DFT results

* SrPbSe2 (space group R-3m): HSE06 calculated largest energy gap near the Fermi level 2.137 eV, calculated energy separation between the highest filled and lowest empty states 2.137 eV
* Al5P3As2 (space group Cm): DD-RSH-CAM+SOC calculated largest energy gap near the Fermi level 2.208 eV, calculated energy separation between the highest filled and lowest empty states 2.208 eV
* GaN, Co atom occupying a Ga lattice site (Co_Ga), 1 in every 18 substituted: LDA calculated largest energy gap near the Fermi level 0.749 eV, calculated energy separation between the highest filled and lowest empty states 0.000 eV; vs expt.: undoped GaN (wurtzite, P63mc): band gap 3.4 eV (at Γ)
* AgSe2O5 (space group P-1), neutral Cu interstitial, 32-atom cell: sX-LDA (remark: doubtful: a label or description may not fit the structure that was computed) calculated largest energy gap near the Fermi level 1.779 eV, calculated energy separation between the highest filled and lowest empty states 1.235 eV, cell spin magnetic moment 0.998 Bohr magnetons, maximum atom-resolved spin moment 0.837 Bohr magnetons
* InGa2AlAs4 (space group Pmm2), neutral As antisite on the In site (As_In), supercell of 32 atoms: DD-r2SCANH calculated largest energy gap near the Fermi level 0.589 eV, calculated energy separation between the highest filled and lowest empty states 0.589 eV
* CaH2O2 (space group P-3m1): HISS calculated largest energy gap near the Fermi level 7.125 eV, calculated energy separation between the highest filled and lowest empty states 7.125 eV
* Ga6AlAs4Sb3 (space group P1), neutral Ga antisite on the Sb site (Ga_Sb) (site 3 of 3), supercell of 28 atoms: HSE06 calculated largest energy gap near the Fermi level 0.500 eV, calculated energy separation between the highest filled and lowest empty states 0.000 eV
* CsAgO (space group I4/mmm), neutral Cs vacancy, 36-atom cell: r2SCAN+D3(BJ) calculated largest energy gap near the Fermi level 1.887 eV, calculated energy separation between the highest filled and lowest empty states 0.042 eV